Simulation summary

DFT (r2SCAN) run on Ag substituting for Al at the Σ3 (111)[11̄0] symmetric tilt grain boundary in IrAl with the CsCl structure, solute at the most compressed Al site of the GB, 1 atom per 0.62 nm² (remark: not checked against measurements) finished: solute binding energy relative to a substitutional site in bulk IrAl, negative if bound = 0.33 eV
DFT (r2SCAN) run on Mn substituting for Ir at the coincidence interface of IrAl(110) with Ta-terminated WC-type TaN(0001), substituting on the most compressed Ir site, one solute atom per 1.14 nm², matched at 9:16 surface cells, rotated by 5.9°, TaN strained by -0.4% and -4.2% (remark: not checked against measurements; an idealized interface, with no sites tried inside the TaN) finished: solute binding energy relative to a substitutional site in bulk IrAl, negative if bound = 0.74 eV